compound  case  functional  remark  removal energy (at the easiest site found, with any ligands taken from the surface) [eV]
initially bare Ag(111), after adsorbing 1.2 H per nm²  removal of one surface atom as Ag(g), 0.86 nm² cell  RPBE//r2SCAN+rVV10  not checked against measurements; an upper bound  2.29
initially bare Si0.5Ge0.5(100), with buckled dimers (p(2×2)), after adsorbing 4.9 HF per nm²  removal of one surface atom as SiF4(g), 1.23 nm² cell  r2SCAN+rVV10  not checked against measurements; a rebuilt layer, which a real surface needn't reach; an upper bound; one random arrangement of the alloy  1.85
Br-covered Ru(10-10) at a coverage of 4.4 Br atoms/nm², starting from the clean surface  removal of one surface atom as Ru(g), surface area of 0.92 nm² per cell  r2SCAN+rVV10  not checked against measurements; an upper bound; its electronic state is in doubt; r2SCAN+rVV10's magnetism here may be an artefact  7.95
hydroxylated α-Al2O3(1-102), with 4.1 terminal OH and 4.1 bridging OH per nm², after replacing 8.2 OH per nm² by F  removal of one surface atom as AlF3(g), surface area of 1.22 nm² per cell  rev-vdW-DF2//r2SCAN+rVV10  not checked against measurements; a rebuilt layer, which a real surface needn't reach; an upper bound; the starting surface has a lower form  4.64